{"formula": "silanol-terminated alpha-quartz SiO2 (0001) surface, 9.7 OH nm⁻², all geminal", "case": "etch step (*O)2Si(OH)2 + HF(g) + NH3(g) → (*O)SiF(OH)2 + *OH + NH3(g) (HF breaking the Si-O back bond, with NH3 as the proton's relay), 1.44 nm² cell", "xc": "ωB97M-V//r2SCAN+rVV10 with a CCSD(T) cluster correction", "remark": "r2SCAN+rVV10 missed its lab check on barriers; a better way to the gas may need less; a lower path may exist", "overall barrier (largest rise from any state to a later one, desorption included) [eV]": 1.54}
{"formula": "gas-phase dissociative electron attachment e⁻ + InMe2(OSiMe3) → InMe(OSiMe3)⁻ + CH3", "xc": "B2GP-PLYP-D3(BJ)//ωB97X-D3(BJ)", "remark": "not checked against measurements", "thermochemical threshold energy at 0 K [eV]": 0.64}
{"formula": "beta-Si3N4", "sg": "P63/m", "case": "C-on-Si substitution neighboring a Si monovacancy, charge 0, spin 1, about C1 symmetry, nucleus: N with 2 Si at 1.70 to 1.72 Å, with the most spin", "xc": "r2SCAN on HSE06 geometries", "remark": "the ground state is unsure; in a test radical the isotropic part was over 25% off the all-electron value", "isotropic ¹⁴N hyperfine coupling a [MHz]": 30.3, "axial ¹⁴N hyperfine coupling b (A∥ = a + 2b) [MHz]": 16.7}
{"formula": "aqueous-phase [Ni(NH3)2(OH)(H2O)3]+", "case": "octahedral, triplet", "xc": "B3LYP-D4/C-PCM with 12 explicit outer waters", "mean bond length from Ni to ammonia [Å]": 2.107, "mean bond length from Ni to hydroxide [Å]": 2.070, "mean bond length from Ni to water [Å]": 2.162, "number of hydrogen bonds donated to the outer waters": 6, "number of hydrogen bonds accepted from the outer waters": 4}
{"formula": "amorphous InGaZnO_x (In/Ga/Zn molar ratio 10/1/1)", "case": "O atom (bonded to 4 In; 2.63 Å from the defect) at an O vacancy holding two H (charge 0; as two H on metals; the missing O was bonded to 4 In; nearest metals In at 2.1 Å, In at 2.2 Å, In at 2.3 Å, In at 2.3 Å and In at 3.4 Å)", "xc": "DFT (r2SCAN)", "remark": "such values missed their lab check; a learned potential made the glass", "quadrupole coupling C_Q of ¹⁷O [MHz]": -1.13, "field-gradient asymmetry η": 0.60}
{"formula": "amorphous In-Ga-Zn oxide (In:Ga:Zn = 1:3:6)", "case": "Zn atom (neighbours O at 1.95, 1.96, 2.14 and 2.18 Å; nearest metal Zn at 2.91 Å; 1.96 Å from the defect) at an O vacancy (charge +1; the missing O was bonded to 4 Zn; nearest metals Zn at 1.9 Å, Zn at 2.0 Å, Zn at 2.3 Å, Zn at 2.5 Å and Zn at 2.6 Å)", "xc": "HSE06 on r2SCAN geometries", "remark": "not checked against measurements; a learned potential made the glass; it may ionize in a larger cell; the isotropic part lacks core polarization; this form is never the stable one in HSE06", "isotropic ⁶⁷Zn hyperfine coupling [MHz]": 133, "principal ⁶⁷Zn hyperfine value (smallest in size) [MHz]": 126, "principal ⁶⁷Zn hyperfine value (middle in size) [MHz]": 128, "principal ⁶⁷Zn hyperfine value (largest in size) [MHz]": 143}
{"formula": "gaseous Zr(NH2)(NMe2)", "case": "name: amido(dimethylamido)zirconium", "xc": "ωB97X-D3(BJ)", "remark": "a ground state's spin is unsure", "zero-point energy [eV]": 2.884}
{"formula": "amorphous HfO2 with 6.7 OH per 100 Å² of surface", "case": "CF3COOH adsorbed, 1.19 nm² cell", "xc": "optB88-vdW//r2SCAN+rVV10", "remark": "not checked against measurements; one patch of a glass that a learned potential made", "molecular adsorption energy (negative if bound) [eV]": -1.17}
{"formula": "interstitial N2 molecule in amorphous In-Ga-Zn oxide (In:Ga:Zn = 2:3:1)", "case": "mean over sites beside voids, Fermi level at the conduction band minimum, against N2 gas", "xc": "HSE06 (relaxed in HSE06)", "remark": "a learned potential made the glass; not checked against measurements; without dispersion", "formation energy (charge 0) [eV]": 1.31}
{"formula": "amorphous InZnO_x (In/Zn = 1/5)", "case": "O atom (bonded to 4 Zn; 3.04 Å from the defect) at interstitial H (charge -1; as H on metal; nearest metals Zn at 1.7 Å, Zn at 1.9 Å, In at 2.5 Å, Zn at 2.6 Å and Zn at 2.7 Å)", "xc": "HSE06 on r2SCAN geometries", "remark": "such values missed their lab check; a learned potential made the glass; usually not the lowest form at this charge; the sign means little, as η is near 1", "quadrupole coupling C_Q of ¹⁷O [MHz]": 2.23}
{"formula": "gas-phase dissociative electron attachment e⁻ + SiHMe(OEt)2 → SiH(OEt)2 + CH3⁻", "xc": "ωB97M-V//ωB97X-D3(BJ)", "remark": "not checked against measurements", "thermochemical threshold energy at 0 K [eV]": 4.07}
{"formula": "amorphous InGaZnO_x (In/Ga/Zn molar ratio 1/1/2)", "case": "O atom (bonded to 1 Ga and 2 Zn; 2.64 Å from the defect) at interstitial H (charge +1; as a hydroxyl; nearest metals Zn at 2.4 Å, Zn at 2.6 Å, Zn at 2.9 Å, In at 2.9 Å and In at 3.4 Å)", "xc": "HSE06 on r2SCAN geometries", "remark": "such values missed their lab check; a learned potential made the glass", "quadrupole coupling C_Q of ¹⁷O [MHz]": 3.63}
{"formula": "In–As bond cleavage in In(OH)2(H2O)-AsH2 (a cluster model of InAs) by OH⁻ in aqueous solution", "case": "3 further explicit waters, etchant at 1 mol/L, hydrolysis", "xc": "ωB97M-V/SMD//B3LYP-D4", "remark": "this method missed its lab check; no saddle was found, so a constrained structure stands in for it; includes the metal's uptake of water; the metal may hold too few waters", "electronic energy of the first transition state relative to the separated reactants (In-As breaks) [kJ/mol]": -0.9}
{"formula": "formation of C* and O* from CO* on the Rh(211) facet with O preadsorbed at an areal density of 7.5 nm⁻²", "case": "1.07 nm² cell", "xc": "harmonic transition-state theory on r2SCAN+rVV10//rev-vdW-DF2", "remark": "the same calculation in rev-vdW-DF2 missed its lab check on clean surfaces' barriers; the layer rearranges into a higher form than its reference, and a lower one may exist; the barrier may be too low, as DFT didn't follow the whole path; the slab's lower magnetic state isn't used", "log10 of the forward rate constant in s⁻¹ (200 °C)": -17.6, "log10 of the forward rate constant in s⁻¹ (300 °C)": -12.5, "log10 of the forward rate constant in s⁻¹ (400 °C)": -8.9, "log10 of the backward rate constant in s⁻¹ (300 °C, per site at unit coverages)": 0.3, "log10 of the reaction probability per collision from the gas (300 °C, if the layer doesn't block it)": -12.5}
{"formula": "Ru(0001) surface at 1/4 monolayer chlorine coverage", "xc": "DFT (PBEsol)", "remark": "the added element's arrangement is assumed", "work function [eV]": 4.73}
{"formula": "gaseous AlHF2", "case": "10 Pa in 100 Pa of N2", "xc": "unimolecular rate theory on ωB97M(2)//PBE0-D3(BJ)", "remark": "the same calculation in ωB97M-V missed its lab check on main-group rates", "log10 of the total one-step unimolecular decomposition rate in s⁻¹ (100 °C)": -31.3, "log10 of the total one-step unimolecular decomposition rate in s⁻¹ (200 °C)": -22.2, "log10 of the total one-step unimolecular decomposition rate in s⁻¹ (300 °C)": -16.3, "log10 of the total one-step unimolecular decomposition rate in s⁻¹ (400 °C)": -12.3}